At the rSCAN level, Y₂C (space group P6₃/mmc, hexagonal) shows an average DOS within approximately ±0.2 eV of the Fermi level of 0.776 states/eV per atom.
According to DFT-PBEsol, Ca₂RhNiZn (space group Imm2, orthorhombic) (at 9 GPa) has an average DOS within approximately ±0.2 eV of the Fermi level of 0.406 states/eV per atom.
At the WC level, InB₃Sb₂As₂ (space group R3m, rhombohedral) shows an average DOS within approximately ±0.2 eV of the Fermi level of 0.147 states/eV per atom.
According to BEEF-vdW, alpha-ThSi2-type LaSi₂ has an average DOS within approximately ±0.2 eV of the Fermi level of 0.520 states/eV per atom.
At the DFT (r2SCAN) level, Mg₂NiIr (space group Fm3̄m, cubic) shows an average DOS within approximately ±0.2 eV of the Fermi level of 0.390 states/eV per atom, an average vF of 6.780 10⁵ m/s, a Voigt–Reuss–Hill shear modulus of 63.64 GPa, an E_Hill of 164.0 GPa, a c11 of 175.8 GPa and a c12 of 105.8 GPa.
According to HSE12s, Hf₂PtNi (space group Amm2, orthorhombic) has an average DOS within approximately ±0.2 eV of the Fermi level of 0.486 states/eV per atom and an average vF of 4.003 10⁵ m/s.
At the r2SCAN+SOC level, L12 NbRh₃ (-3% biaxial strain in (111), no Poisson relaxation) shows an average DOS within approximately ±0.2 eV of the Fermi level of 0.482 states/eV per atom, an average vF of 5.870 10⁵ m/s, a strain energy per atom of 60.84 meV per atom and a ⟨σ∥⟩ (tension positive) of -24.41 GPa.
According to DFT-PBEsol, In2NAs (space group P3m1) (+3% biaxial strain in the (10-10) plane) has an average DOS within approximately ±0.2 eV of the Fermi level of 0.209 states/eV per atom, a Drude plasma energy ħω_p averaged over directions of 2.453 eV, a ⟨ρλ⟩ (orientational average) of 40.39 10⁻¹⁶ Ω m², a strain energy per atom of 14.42 meV per atom and a ⟨σ∥⟩ (tension positive) of 3.481 GPa.
At the DFT (LDA) level, Nb₄AlGeC₂ (space group P6̄m2, hexagonal) shows an average DOS within approximately ±0.2 eV of the Fermi level of 0.387 states/eV per atom.
At the TM level, HfSi (space group Fm3̄m, cubic) shows an average DOS within approximately ±0.2 eV of the Fermi level of 0.275 states/eV per atom and an average vF of 4.441 10⁵ m/s.
According to DFT (r2SCAN), CaInAlGe₂ (space group P3m1, trigonal) has an average DOS within approximately ±0.2 eV of the Fermi level of 0.083 states/eV per atom.
According to DFT-PBEsol, Ti6O (space group P-31m) (+2% biaxial strain in the (11-20) plane) has an average DOS within approximately ±0.2 eV of the Fermi level of 0.833 states/eV per atom, a strain energy per atom of 8.749 meV per atom and a ⟨σ∥⟩ (tension positive) of 4.433 GPa.
At the hybrid DFT (HSE06) level, TaAlW₆ (space group P4/mmm, tetragonal) (remark: doubtful) shows an average DOS within approximately ±0.2 eV of the Fermi level of 0.565 states/eV per atom.
At the hybrid DFT (HSE06) level, BaNi2As2 (space group I4/mmm) (on the lattice of BaRu2As2) shows an average DOS within approximately ±0.2 eV of the Fermi level of 0.565 states/eV per atom.
At the r2SCAN+D3(BJ)-ATM+SOC level, Au₂CuSiTe₄ (space group I4̄, tetragonal) shows an average DOS within approximately ±0.2 eV of the Fermi level of 0.516 states/eV per atom.
According to LDA (VWN), A15 Mo₃Sn (biaxially strained by -1% in the (001) plane) has an average DOS within approximately ±0.2 eV of the Fermi level of 0.604 states/eV per atom.
According to LAK, RuTiAl (space group I4mm, tetragonal) has an average DOS within approximately ±0.2 eV of the Fermi level of 0.366 states/eV per atom, an average vF of 2.847 10⁵ m/s, a near-EF spin polarization of 30.29 % and a maximum site-projected spin moment of 0.631 μB.
According to hybrid DFT (HSE06), PtPd (space group I4₁/amd, tetragonal) has an average DOS within approximately ±0.2 eV of the Fermi level of 1.297 states/eV per atom and an average vF of 3.369 10⁵ m/s.
At the r2SCAN+D3(BJ)-ATM level, Si₅C₃ (space group R3m, rhombohedral) (+2% [0001] uniaxial strain, lateral dimensions fixed) shows an average DOS within approximately ±0.2 eV of the Fermi level of 0.161 states/eV per atom, a strain energy per atom of 7.007 meV per atom and a uniaxial stress (tension positive) of 8.784 GPa.
At the DFT (r2SCAN) level, BaSrAlGe (space group Amm2, orthorhombic) shows an average DOS within approximately ±0.2 eV of the Fermi level of 0.491 states/eV per atom, an average vF of 2.902 10⁵ m/s, a Drude plasma energy ħω_p averaged over directions of 1.960 eV and a ⟨ρλ⟩ (orientational average) of 44.15 10⁻¹⁶ Ω m².
According to WC, LaAu₂Cd₂ (space group I4/mmm, tetragonal) has an average DOS within approximately ±0.2 eV of the Fermi level of 0.502 states/eV per atom.
According to BEEF-vdW, Pd₂HgCu₃ (space group P4/mmm, tetragonal) has an average DOS within approximately ±0.2 eV of the Fermi level of 0.302 states/eV per atom.
According to r2SCAN+rVV10, Sn₂MoS₂Se₄ (space group P3̄m1, trigonal) (remark: doubtful: two programs disagree under rVV10) has an average DOS within approximately ±0.2 eV of the Fermi level of 0.209 states/eV per atom, a near-EF spin polarization of 92.76 % and a maximum site-projected spin moment of 1.806 μB.
According to hybrid DFT (HSE06), white tin (Sn) (uniaxial strain ε = +1% along [100]) has an average DOS within approximately ±0.2 eV of the Fermi level of 0.416 states/eV per atom, an average vF of 14.32 10⁵ m/s, a strain energy per atom of 0.751 meV per atom and a uniaxial stress (tension positive) of 0.658 GPa.